First-principles data

Formula	Symmetry	System	Theory	Remark	Result
In$_{3}$Ga$_{2}$As$_{3}$Sb$_{2}$	Cm, no. 8	neutral vacant In site (next to 1 As and 3 Sb), cell size N$_{atoms}$ = 30	r2SCAN+D4	doubtful	total spin magnetic moment of the cell 0.989 Bohr magnetons
Ge4Te3Se	-	Sb substituting for Te (site 2 of 2) in a sheet, 16.7% Sb	LAK	doubtful: the moment doesn't fit the electron count, so bands are partly filled on this k-mesh	total spin magnetic moment of the cell 0.556 Bohr magnetons; maximum local spin moment 0.066 Bohr magnetons
YAl$_{4}$N$_{5}$	R-3m, no. 166	C atom occupying a N lattice site (site 1 of 3), C doping level: 20%	PBE	doubtful	total spin magnetic moment of the cell 0.210 Bohr magnetons; maximum local spin moment 0.183 Bohr magnetons
rock-salt ZnO	Fm-3m	Cu substituting for Zn, 1 in 16	PBEsol	-	total spin magnetic moment of the cell 0.999 Bohr magnetons; maximum local spin moment 0.558 Bohr magnetons
half-Heusler ScNiSb	-	neutral interstitial Sc, cell size N$_{atoms}$ = 24	mBJ	doubtful: the moment doesn't fit the electron count, so bands are partly filled on this k-mesh	total spin magnetic moment of the cell 1.187 Bohr magnetons; maximum local spin moment 0.328 Bohr magnetons
MgMnO$_{3}$	R-3, no. 148	Sn atom occupying a Mg lattice site, 1-in-8 replacement	PBEsol	-	total spin magnetic moment of the cell 0.000 Bohr magnetons; maximum local spin moment 2.344 Bohr magnetons
ZrVF$_{6}$	I4/mmm, no. 139	W atom occupying a vanadium lattice site, 1-in-4 replacement	PBEsol	-	total spin magnetic moment of the cell 1 Bohr magnetons; maximum local spin moment 2.087 Bohr magnetons
spinel Sn$_{3}$N$_{4}$	-	Bi atom occupying a Sn lattice site (4-fold site), 1-in-12 replacement	HSEsol	doubtful	total spin magnetic moment of the cell 0.001 Bohr magnetons; maximum local spin moment 0.000 Bohr magnetons
Li$_{2}$TaNbO$_{6}$	R3, no. 146	Pd atom occupying a Li lattice site (site 1 of 2), 1-in-8 replacement	PW91	-	total spin magnetic moment of the cell 1 Bohr magnetons; maximum local spin moment 0.719 Bohr magnetons
rhombohedral LaRbS2	#166	neutral rubidium monovacancy, 28-atom cell	PBEsol	doubtful: the moment doesn't fit the electron count, so bands are partly filled on this k-mesh	total spin magnetic moment of the cell 0.815 Bohr magnetons; maximum local spin moment 0.069 Bohr magnetons
Pb$_{4}$Ti$_{2}$Sb$_{2}$O$_{13}$	Imm2, no. 44	neutral vacant Sb site, cell size N$_{atoms}$ = 42	r²SCAN	-	total spin magnetic moment of the cell 0.960 Bohr magnetons; maximum local spin moment 0.524 Bohr magnetons
HfZr3O8	Pmm2	F substituting for O (site 6 of 6), 6.25% F	PBE	doubtful: the moment doesn't fit the electron count, so bands are partly filled on this k-mesh	total spin magnetic moment of the cell 0.576 Bohr magnetons; maximum local spin moment 0.108 Bohr magnetons
NaAuF4	I4/mcm	neutral F vacancy, 24-atom cell	r²SCAN	-	total spin magnetic moment of the cell 0.999 Bohr magnetons; maximum local spin moment 0.548 Bohr magnetons
W$_{3}$MoSe$_{8}$	Pmm2, no. 25	neutral vacant W site (site 1 of 3), cell size N$_{atoms}$ = 24	PBE+D3(BJ)	doubtful: the moment doesn't fit the electron count, so bands are partly filled on this k-mesh	total spin magnetic moment of the cell 0.750 Bohr magnetons; maximum local spin moment 0.106 Bohr magnetons
La$_{3}$YO$_{6}$	Pm, no. 6	F atom occupying an O lattice site (site 1 of 6), F doping level: 16.7%	optB88-vdW	-	total spin magnetic moment of the cell 1 Bohr magnetons; maximum local spin moment 0.416 Bohr magnetons
Cu$_{2}$FeSnS$_{4}$	Fmm2, no. 42	Bi atom occupying a Sn lattice site, 1-in-4 replacement	PBE	doubtful	total spin magnetic moment of the cell 0.167 Bohr magnetons; maximum local spin moment 3.238 Bohr magnetons
BiSbTe$_{3}$	-	Sn atom occupying a Bi lattice site in a sheet, 1-in-4 replacement	LAK	doubtful: the moment doesn't fit the electron count, so bands are partly filled on this k-mesh	total spin magnetic moment of the cell 0.778 Bohr magnetons; maximum local spin moment 0.117 Bohr magnetons
AlPSe$_{4}$	C2, no. 5	neutral vacant Al site, cell size N$_{atoms}$ = 36	r²SCAN	-	total spin magnetic moment of the cell 1 Bohr magnetons; maximum local spin moment 0.236 Bohr magnetons
InGaAs$_{2}$	P3m1, no. 156	Pb atom occupying a Ga lattice site, 1-in-9 replacement	optB88-vdW	doubtful	total spin magnetic moment of the cell 0.277 Bohr magnetons; maximum local spin moment 0.042 Bohr magnetons
Al5PAs4	Cm	neutral As vacancy (site 1 of 4), 30-atom cell	PBE	doubtful	total spin magnetic moment of the cell 0.333 Bohr magnetons; maximum local spin moment 0.025 Bohr magnetons
CdF$_{2}$	I4/mmm, no. 139	O atom occupying a F lattice site, 6.25% O-doped, under -1.2% (001) epitaxial strain	PBEsol	-	total spin magnetic moment of the cell 1 Bohr magnetons
hexagonal GdCl$_{3}$	-	Sr atom occupying a Gd lattice site, Sr doping level: 16.7%	LAK	-	total spin magnetic moment of the cell 34.02 Bohr magnetons; maximum local spin moment 6.719 Bohr magnetons
MgZnO$_{2}$	R3m, no. 160	P atom occupying an O lattice site (next to 3 Mg and 1 Zn), biaxially strained by +3% in the (0001) plane ({111} in cubic notation), substituted fraction 1/14	PBEsol	-	total spin magnetic moment of the cell 1 Bohr magnetons; maximum local spin moment 0.620 Bohr magnetons
RbAu	Pm-3m, no. 221	Pt atom occupying an Au lattice site, Pt doping level: 25%	LDA	doubtful	total spin magnetic moment of the cell 0.408 Bohr magnetons; maximum local spin moment 0.311 Bohr magnetons
ZnGeN$_{2}$	P3m1, no. 156	Fe atom occupying a Ge lattice site, 1-in-9 replacement	PBE	doubtful: the moment doesn't fit the electron count, so bands are partly filled on this k-mesh	total spin magnetic moment of the cell 4.245 Bohr magnetons; maximum local spin moment 3.119 Bohr magnetons
Mn$_{3}$O$_{4}$	I4$_{1}$/amd, no. 141	Zn atom occupying a Mn lattice site (site 1 of 2), Zn doping level: 8.33%	r²SCAN	not the ground state	total spin magnetic moment of the cell 47 Bohr magnetons; maximum local spin moment 4.432 Bohr magnetons
β-Ge3N4	P63/m	neutral Ge vacancy, 28-atom cell	PBE+D3(BJ)	doubtful	total spin magnetic moment of the cell 4 Bohr magnetons; maximum local spin moment 0.719 Bohr magnetons
K2AgBi	Cmcm	neutral Bi vacancy, 32-atom cell	PBE	doubtful: the moment doesn't fit the electron count, so bands are partly filled on this k-mesh	total spin magnetic moment of the cell 0.732 Bohr magnetons; maximum local spin moment 0.015 Bohr magnetons
YAl$_{3}$O$_{6}$	C2/m, no. 12	neutral vacant Al site (6-fold site), cell size N$_{atoms}$ = 30	RPBE	-	total spin magnetic moment of the cell 3.003 Bohr magnetons; maximum local spin moment 0.260 Bohr magnetons
Ta3NbN4O4	Cm	Mo substituting for Ta (site 1 of 3), 1 in 12	PBEsol+U	-	total spin magnetic moment of the cell 1 Bohr magnetons; maximum local spin moment 0.662 Bohr magnetons
TiO$_{2}$	P6$_{4}$22, no. 181	F atom occupying an O lattice site, F doping level: 5.56%	PBEsol	-	total spin magnetic moment of the cell 0.926 Bohr magnetons; maximum local spin moment 0.151 Bohr magnetons
Bi2Te3	-	Zn substituting for Bi in a sheet, 12.5% Zn	PBEsol+D3(BJ)	doubtful	total spin magnetic moment of the cell 0.011 Bohr magnetons; maximum local spin moment 0.001 Bohr magnetons